First-principles data

* CHOH adsorbed on Mo(110) precovered with 10.7 F per nm², 1.12 nm² cell: rev-vdW-DF2 (remark: this method missed its lab check on clean surfaces; the layer rearranges into a higher form than its reference, and a lower one may exist; an adsorbed state may be short-lived; the layer has a lower arrangement that the search missed) coverage-induced change in adsorption energy from the clean surface (positive if weaker) 0.10 eV